## a free-standing (0001) film of 7 cation layers cut from α (corundum, R-3c) Al2O3, indexed on a 4.8 × 4.8 × 13.0 Å cell, 2×2 cell, bare, doped with 1 In for Al per 78 Å² cell, dopants in the second cation layer
PBEsol on r2SCAN+rVV10 geometries results
remark: the same calculation in r2SCAN+rVV10 missed its lab check
E_seg(In) vs. slab center, negative means segregation is favored: -0.126 eV per In

## a free-standing (110) film of 6 cation layers cut from rutile (P42/mnm) TiO2, 2×1 cell, bare, doped with 2 In for Ti and 1 O vacancy per 38 Å² cell, dopants in the outermost cation layer
PBEsol on r2SCAN+rVV10 geometries results
remark: the same calculation in r2SCAN+rVV10 missed its lab check
E_seg(In) vs. slab center, negative means segregation is favored: -0.413 eV per In

## β-Ga2O3(100) slab in vacuum (6 cation layers, bulk space group C2/m), indexed on a 12.2 × 3.0 × 5.8 Å cell, 2×1 cell, bare, doped with 1 In for Ga per 35 Å² cell, dopants in the outermost cation layer
LDA on r2SCAN+rVV10 geometries results
remark: the same calculation in r2SCAN+rVV10 missed its lab check
E_seg(In) vs. slab center, negative means segregation is favored: -0.421 eV per In